Calculated properties

* NbFe2Al (space group P4/mmm): PBEsol frequency of the lowest Γ-point optical mode (negative values denote imaginary frequencies) 161.4 1/cm
* C16H6N4O4 (space group P2_1), at p = 1.5 GPa: r2SCAN+D3(BJ) frequency of the lowest Γ-point optical mode (negative values denote imaginary frequencies) 33.43 1/cm
* Cd-Pt-Zn compound CdPt4Zn3 (space group I4/mmm): MACE-MPA-0 (machine-learned potential) frequency of the lowest Γ-point optical mode (negative values denote imaginary frequencies) 61.90 1/cm
* Ti-Ru compound Ti3Ru (space group Immm): PET-OMat-S (machine-learned potential) frequency of the lowest Γ-point optical mode (negative values denote imaginary frequencies) 156.4 1/cm
* Ni6In2SnSb (space group Pmm2): PET-OMat-S (machine-learned potential) frequency of the lowest Γ-point optical mode (negative values denote imaginary frequencies) 62.64 1/cm
* Ga3AlSbAs3 (space group P3m1): PET-OMat-S (machine-learned potential) frequency of the lowest Γ-point optical mode (negative values denote imaginary frequencies) 37.72 1/cm
* magnesium copper fluoride MgCu2F6 (space group P-31m): CHGNet 0.3.0 (machine-learned potential) frequency of the lowest Γ-point optical mode (negative values denote imaginary frequencies) 110.1 1/cm
* Ba4Mg3Li (space group P4/mmm): PET-OMAD-S (machine-learned potential) frequency of the lowest Γ-point optical mode (negative values denote imaginary frequencies) 32.35 1/cm